Calculated properties

## amorphous InGaZnO4 of low density (4.75 g/cm³), O atom (bonded to 1 In and 2 Ga; 3.26 Å from the defect) at interstitial H (charge +1; as a hydroxyl; nearest metals Ga at 2.6 Å, In at 2.8 Å, Ga at 2.9 Å, Zn at 3.0 Å and Zn at 3.4 Å)
r2SCAN meta-GGA results
remark: such values missed their lab check; a learned potential made the glass
quadrupole coupling C_Q of ¹⁷O: -5.46 MHz
field-gradient asymmetry η: 0.67